| Formula | Symmetry | Case | Method | Remark | Result | lab value |
|---|---|---|---|---|---|---|
| the reaction SiI* → I* + Si* on Si-terminated tetragonal MoSi2(112) | - | - | harmonic transition-state theory on optB88-vdW//rev-vdW-DF2 | the same calculation in rev-vdW-DF2 missed its lab check on barriers | log10(k_rev/s⁻¹) at 300 °C, per site at unit coverages 6.8 | - |
| Mo5Si3 | I4/mcm | point defect Mo(Si), Wyckoff position 8h, occupied by Si | r²SCAN + dilute-defect thermodynamics | not checked against measurements | effective defect formation energy in the stoichiometric compound at low temperature 1.14 eV | - |
| bare Cu2O(111) | - | - | HSE06//r²SCAN+rVV10 | the surface is metastable, as it has a lower form; a thin slab's edges, which may be those of its other face | VBM energy with respect to the vacuum level -5.80 eV; absolute CBM position (vacuum level at 0) -3.76 eV | - |
| bimolecular surface step from Al(CH3CH(CH2)CH3)2* + TaBr5* to Al(CH3CH(CH2)CH3)2Br* + TaBr4* on Al3Ta(110) terminated by Al atoms | - | - | harmonic transition-state theory on r²SCAN+rVV10//rev-vdW-DF2 | the same calculation in rev-vdW-DF2 missed its lab check on barriers | log10(k_rev/s⁻¹) at 300 °C, per site at unit coverages 0.4 | - |
| Ni | Fm-3m | Cd impurity on the (100) surface, stepped (9 -1 1) surface without reconstruction, 11.0 Å terraces, steps parallel to [011], one first-layer Ni at the bottom of the step replaced by Cd every 7.3 Å along the step | r²SCAN+rVV10 on rescaled PBEsol geometries | - | μ(Cd) 0.0 μ_B | - |
| metathesis reaction SiH3N(CH3)2 + BCl3 → SiH2ClN(CH3)2 + BHCl2 in the gas phase | - | - | transition-state theory with Eckart tunneling on ωB97M-V//ωB97X-D3(BJ) | not checked against measurements | log₁₀ reaction probability per collision (100 °C, high-pressure limit) -11.9; log₁₀ reaction probability per collision (200 °C, high-pressure limit) -10.6; log₁₀ reaction probability per collision (300 °C, high-pressure limit) -9.8; log₁₀ reaction probability per collision (400 °C, high-pressure limit) -9.2 | - |
| Lu4PdGa12 | Im-3m | r2SCAN-relaxed structure | r²SCAN with spin–orbit coupling | - | ⟨vF⟩ 7.17 ×10⁵ m/s | - |
| 4H-SiC | - | point defect Cr(Si), site 2b, first coordination shell 4 × C, average site–C distance 1.89 Å | r²SCAN with HSE06 band edges | less sure for a partly filled d or f shell; the host's gap may be too narrow; this method missed its lab check | E(0/1+) - E_VBM 0.49 eV; E_CBM - E(0/1+) 2.64 eV; E(1−/0) - E_VBM 2.67 eV; E_CBM - E(1−/0) 0.47 eV | SiC (4H, P63mc): defect level below the conduction band = 0.74 eV (for Cr, donor, deeper level), defect level below the conduction band = 0.15 eV (for Cr, acceptor), defect level below the conduction band = 0.74 eV (for Cr, acceptor) |